Calculated properties

Ir(111), with a quarter layer of O in fcc hollows (2×2), surface Ir atom (bonded to H and 9 Ir, and to Si of the adsorbate; 1.1 Å below the adsorbate-free surface's top heavy atom; one of 4 alike) beside reacted Si2H6 (split into HOSi (with O from the slab, on Ir), 4 × H (on Ir) and SiH (on Ir and O)), coverage 0.98 per nm²; r2SCAN ΔSCF on r2SCAN+rVV10 geometries (remark: its lab check passed, but had no case like this; other products may be lower); Ir 4f7/2 core-level binding energy (CLBE, Fermi-level reference, aligned to one measured peak) 60.73 eV; Ir 4f7/2 BE shift from the substrate signal -0.07 eV; initial-state contribution to the Ir 4f7/2 core-level shift relative to the substrate peak -0.40 eV; ΔBE_final(Ir 4f7/2) vs. substrate peak 0.33 eV